DFT results

## H-elimination step SiHN(C(CH3)(NCH3))(CH3)(ad) → SiN(C(CH3)(NCH3))(CH3)(ad) + H(ad) on Cu(111)
harmonic transition-state theory on RPBE//rev-vdW-DF2 results
log10(kf/s⁻¹) at 200 °C: 11.4
log10(kf/s⁻¹) at 300 °C: 11.7
log10(kf/s⁻¹) at 400 °C: 11.9
base-10 logarithm of the per-site reverse rate constant in s⁻¹ at 300 °C and unit coverages: 9.7

## surface reaction SiCl2I2(ads) → SiCl2I(ads) + I(ads) on C49-TiSi2(021) with Si termination (lattice parameters a < c < b)
harmonic transition-state theory on RPBE//rev-vdW-DF2 results
remark: the reactant is unbound in this method, so this means little
log10(kf/s⁻¹) at 200 °C: 11.9
log10(kf/s⁻¹) at 300 °C: 12.0
log10(kf/s⁻¹) at 400 °C: 12.0

## the reaction SiH3I* → SiH2I* + H* on Si-terminated tetragonal WSi2(112)
harmonic transition-state theory on rev-vdW-DF2 results
remark: this method missed its lab check on barriers; DFT didn't follow the whole path
log10(kf/s⁻¹) at 200 °C: 9.9
log10(kf/s⁻¹) at 300 °C: 10.3
log10(kf/s⁻¹) at 400 °C: 10.5
base-10 logarithm of the per-site reverse rate constant in s⁻¹ at 300 °C and unit coverages: 0.6
log10 of the reaction probability per gas-surface collision at 300 °C: -1.3

## reaction CH3C(CH2)CH2* → tmm* + H* on Al-terminated RuAl(100), tmm: trimethylenemethane
harmonic transition-state theory on rev-vdW-DF2 results
remark: this method missed its lab check on barriers
log10(kf/s⁻¹) at 200 °C: 4.1
log10(kf/s⁻¹) at 300 °C: 5.6
log10(kf/s⁻¹) at 400 °C: 6.6
base-10 logarithm of the per-site reverse rate constant in s⁻¹ at 300 °C and unit coverages: 4.6

## reaction NH3* + I* → NH2* + HI* on Ni-terminated δ-Ni2Si(100) (axes b < a < c)
harmonic transition-state theory on r2SCAN+rVV10//rev-vdW-DF2 results
remark: the same calculation in rev-vdW-DF2 missed its lab check on barriers
log₁₀(k1/s⁻¹), forward step, per site with θ = 1 for each adsorbed reactant, T = 200 °C: -8.0
log₁₀(k1/s⁻¹), forward step, per site with θ = 1 for each adsorbed reactant, T = 300 °C: -4.5
log₁₀(k1/s⁻¹), forward step, per site with θ = 1 for each adsorbed reactant, T = 400 °C: -2.0
base-10 logarithm of the per-site reverse rate constant in s⁻¹ at 300 °C and unit coverages: 9.7

## reaction Nb(N(CH3)2)2* → Nb(CH3NCH2)(N(CH3)2)* + H* on Si-terminated NbSi2(10-12)
harmonic transition-state theory on RPBE//rev-vdW-DF2 results
log10(kf/s⁻¹) at 200 °C: 3.3
log10(kf/s⁻¹) at 300 °C: 5.2
log10(kf/s⁻¹) at 400 °C: 6.5
base-10 logarithm of the per-site reverse rate constant in s⁻¹ at 300 °C and unit coverages: 5.2

## dissociation of adsorbed N(CH3)2 into adsorbed CH3NCH2 and H on the Al/Ir-terminated IrAl(110) surface
harmonic transition-state theory on RPBE//rev-vdW-DF2 results
log10(kf/s⁻¹) at 200 °C: 8.8
log10(kf/s⁻¹) at 300 °C: 9.5
log10(kf/s⁻¹) at 400 °C: 10.0
base-10 logarithm of the per-site reverse rate constant in s⁻¹ at 300 °C and unit coverages: 4.5

## elementary step Al(CH3)3Cl* + Ti(CH3)Cl2* → Ti(CH3)2Cl2* + Al(CH3)2Cl* on the Al-terminated (110) surface of γ-TiAl
harmonic transition-state theory on optB88-vdW//rev-vdW-DF2 results
remark: the same calculation in rev-vdW-DF2 missed its lab check on barriers; the saddle is only one stage's, and another may be higher; DFT didn't follow the whole path
log₁₀(k1/s⁻¹), forward step, per site with θ = 1 for each adsorbed reactant, T = 200 °C: 10.4
log₁₀(k1/s⁻¹), forward step, per site with θ = 1 for each adsorbed reactant, T = 300 °C: 10.8
log₁₀(k1/s⁻¹), forward step, per site with θ = 1 for each adsorbed reactant, T = 400 °C: 11.1
base-10 logarithm of the per-site reverse rate constant in s⁻¹ at 300 °C and unit coverages: 5.5

## the reaction CH3CH* → CH2CH* + H* on N-terminated ε-TaN(10-11)
harmonic transition-state theory on rev-vdW-DF2 results
remark: this method missed its lab check on barriers; the barrier may be too low, as DFT didn't follow the whole path
log10(kf/s⁻¹) at 200 °C: 7.4
log10(kf/s⁻¹) at 300 °C: 8.3
log10(kf/s⁻¹) at 400 °C: 9.0
base-10 logarithm of the per-site reverse rate constant in s⁻¹ at 300 °C and unit coverages: 1.7

## reaction cod* → cyclo[CCH2CH2CHCHCH2CH2CH]* + H* on Ru(0001), cod: 1,5-cyclooctadiene
harmonic transition-state theory on RPBE//rev-vdW-DF2 results
log10(kf/s⁻¹) at 200 °C: 11.8
log10(kf/s⁻¹) at 300 °C: 12.0
log10(kf/s⁻¹) at 400 °C: 12.2
base-10 logarithm of the per-site reverse rate constant in s⁻¹ at 300 °C and unit coverages: 8.1
log10 of the reaction probability per gas-surface collision at 300 °C: -5.1

## splitting of CHOH* into co-products CH* and OH* on the (211) face of rhodium
harmonic transition-state theory on optB88-vdW//rev-vdW-DF2 results
remark: the same calculation in rev-vdW-DF2 missed its lab check on barriers
log10(kf/s⁻¹) at 200 °C: 2.6
log10(kf/s⁻¹) at 300 °C: 4.4
log10(kf/s⁻¹) at 400 °C: 5.6
base-10 logarithm of the per-site reverse rate constant in s⁻¹ at 300 °C and unit coverages: -2.3

## reaction Mo((CH3)3CN)2(N(CH3)2)2* → Mo((CH3)3CN)(N(CH3)2)2* + (CH3)3CN* on Mo(110) precovered with 4.6 O per nm², slab cell with a surface area of 1.75 nm²
harmonic transition-state theory on RPBE//rev-vdW-DF2 results
remark: may be too fast, as any rise to the separated fragments isn't counted; the reactant is unbound in this method, so this means little
log10(kf/s⁻¹) at 200 °C: 9.7
log10(kf/s⁻¹) at 300 °C: 10.3
log10(kf/s⁻¹) at 400 °C: 10.7